{"compound": "Co2Cu", "space_group": "P2/m, monoclinic", "method": "PET-OMat-S (machine-learned potential)", "bulk modulus [GPa]": 178}
{"compound": "HfSTe", "space_group": "P3m1, trigonal", "system": "free-standing 2D crystal, 2-layer slab", "method": "PBE", "remark": "doubtful", "work function [eV]": 4.9}
{"compound": "BaFe2P2O8", "space_group": "P-1, triclinic", "system": "(100) facet, slab thickness = 8.1 Å", "method": "r²SCAN", "net magnetic moment [μB/atom]": 0.6}
{"compound": "InGaSSe", "system": "free-standing 2D crystal", "method": "BLYP", "remark": "doubtful", "electron affinity [eV]": 4.5}
{"compound": "CoPtNiAl3", "space_group": "C2/m, monoclinic", "system": "Pt-site Ir, 1 out of 4", "method": "PET-OMat-S (machine-learned potential)", "substitution energy [eV]": 0.1}
{"compound": "thallium pyrovanadate (Tl4V2O7)", "space_group": "P-3m1, trigonal", "system": "(10-10) facet, slab thickness = 15.8 Å", "method": "PBE", "surface energy [J/m2]": 0.2}
{"compound": "Tl2Ti2AsPSe10", "space_group": "Cm, monoclinic", "system": "free-standing 2D crystal, 2-layer slab", "method": "rev-vdW-DF2", "cleavage energy [J/m2]": 0.3}
{"compound": "TaNbW12", "space_group": "Cmmm, orthorhombic", "method": "GFN1-xTB (tight binding)", "shear modulus (Hill average) [GPa]": 136.6, "Young's modulus (Hill average) [GPa]": 353.6, "highest zone-centre vibration of the computed cell [cm⁻¹]": 287.8, "energy of mixing from NbW6 and TaW6 in the Fmmm structure [meV/atom]": -44.70, "Poisson's ratio (Hill average)": 0.294, "longitudinal speed of sound in a polycrystal [km/s]": 5.189}